Computed values

Dy3CdO2(BH4)2Br4F (space group P3)
functional: r²SCAN+rVV10
formation enthalpy: -1.52 eV atom⁻¹

C3IrTa4 (space group P6_3/mmc)
functional: DFT (r2SCAN)
formation enthalpy: -0.64 eV atom⁻¹

CuSi7W4 (space group P4mm)
functional: DFT (r2SCAN)
formation enthalpy: -0.15 eV atom⁻¹

LuHf2Pt3Sn2Bi (space group Cmc21)
functional: DFT (r2SCAN)
formation enthalpy: -0.84 eV atom⁻¹

CmSi62P (space group R3m)
functional: DFT (r2SCAN)
formation enthalpy: 0.03 eV atom⁻¹

Mg3BN3 (space group P4/mmm)
functional: DFT (r2SCAN)
formation enthalpy: -1.00 eV atom⁻¹

B8BiPbSc5 (space group P3m1), NSP calculation
functional: r²SCAN+rVV10
formation enthalpy: -0.75 eV atom⁻¹

Ba31O30(OH)Br (space group I4mm)
functional: PBE0
formation enthalpy: -2.54 eV atom⁻¹